DFT results

Crystal; Functional; Remark; Reaction energy relative to isolated adsorbed species, without coadsorbate interactions [eV]
breakdown of CH₃NH already adsorbed on iridium (111) into CH₃* and NH*; r2SCAN+rVV10//rev-vdW-DF2; not checked against measurements; -0.34
the reaction N2H4* + I* → NH2NH* + HI* on Mo(110); r2SCAN+rVV10//rev-vdW-DF2; not checked against measurements; 1.33